Computed values

monoclinic In5NAs3Sb (Cm); PET-OMAD-S (machine-learned potential); bulk modulus B: 58 GPa
orthorhombic ScAlGe(100) surface (Cmcm), 9.8 Å thick layer; sX-LDA; density of states N(E) averaged over approximately E_F ± 0.2 eV: 0.414 states/eV per atom
trigonal ThCu2P2 (P-3m1); HSE06 hybrid DFT; formation energy per atom: -0.91 eV atom⁻¹
cubic TaW2Mo(110) surface (F-43m), 9.0 Å thick layer; HISS+SOC; theoretical bandgap: 0.00 eV
monoclinic TaNb2W8(001) surface (C2/m), 20.6 Å thick layer; HSE06 hybrid DFT (remark: doubtful: it includes the strain energy of another functional's geometry); E_surf: 3.84 J/m2
Ag6Cu5Al (Amm2), neutral O interstitial, 36-atom cell; r2SCAN meta-GGA; largest displacement of a host atom: 0.319 Å
trigonal B4P3As(11-20) surface (P3m1), 6.5 Å thick layer; HSE06 hybrid DFT; theoretical smallest valence-to-conduction band gap at the same k-point: 2.226 eV
tetragonal Ba4SbTe2Br (I4/mmm), neutral tellurium antisite on the antimony site, 40-atom supercell, referenced to the pure elements; r2SCAN+SOC (remark: doubtful); E_f: -1.06 eV
hexagonal Ni6TiSiGe3 (P-6m2); DFT (PBEsol); volume per atom: 12.3 Å3/atom
rhombohedral Co3NiO8 (R-3m); r2SCAN-L (remark: doubtful: it includes the strain energy of another functional's geometry); formation energy per atom: -1.00 eV atom⁻¹
PdCrO4 (I41md), (110) surface, 8.9 Å film; MGGAC; vacuum work function: 6.90 eV
tetragonal GeS2 (P42/nmc), tungsten atom occupying a germanium lattice site, 1 out of 8; r2SCAN0; theoretical largest spacing between adjacent energy levels near the Fermi level: 1.207 eV; theoretical electronic gap between occupied and empty levels: 1.207 eV; vs observed: undoped GeS2 (amorphous): optical gap = 3.07 eV (298 K, Tauc gap)
hexagonal Mg14NiSn (P-6m2), neutral interstitial boron, 32-atom supercell, referenced to the pure elements; PET-OMat-S (machine-learned potential); E_f: 0.87 eV
monoclinic FeSeO (P21/c); DFT (PBEsol); smallest interatomic separation: 1.970 Å
CsBi2F7, (100) film, about 7 Å thick (on the ordered crystal's own axes), with Cl for the outermost F; DFT (PBEsol); EA: 3.79 eV
LiPoO2Br (P21/m), (010) surface, 8.2 Å film; PET-MAD-S 1.6 (machine-learned potential); E_surf: 0.43 J/m2
tetragonal BeH2(110) surface (I-42d), 13.9 Å thick layer; mTASK; EA: 0.58 eV
rhombohedral ordered Mg0.2Cd0.8Te(11-20) surface (R3m), 9.2 Å thick layer; r2SCAN meta-GGA; theoretical smallest valence-to-conduction band gap at the same k-point: 2.054 eV
TaMo2B2 (P4/mbm); PBEsol+DMFT; max. long-lived d moment (PM state): 0.068 μ_B; largest instantaneous d-shell moment m_inst: 1.708 μ_B; quasi-particle mass in units of the bare band mass: 1.056
Cu2InBi2Se2O4 (I4/mmm), Fe substituting for Bi, 1 in 8; rVV10; density of states N(E) averaged over approximately E_F ± 0.4 eV: 0.282 states/eV per atom; spin polarization near the Fermi level: -6.83 %; total spin moment m_s of the cell: 3.081 μ_B; maximum atom-resolved spin moment: 2.470 μ_B
CrB-type YSi(001) surface, 5.7 Å thick layer; v2-sregTM; theoretical bandgap: 0.00 eV; vs observed: bulk YSi (Cmcm): band gap = 0 eV (metallic, no gap)
cubic Sc2RhZn(110) surface (Fm-3m), 9.2 Å thick layer; r2SCAN meta-GGA; E_surf: 1.41 J/m2
orthorhombic Ag2Ga2Te3Se (Fmm2); N12; volume per atom: 28.8 Å3/atom
L12 TaCo3(311) surface, 4.3 Å thick layer; optB88-vdW; vacuum work function: 4.40 eV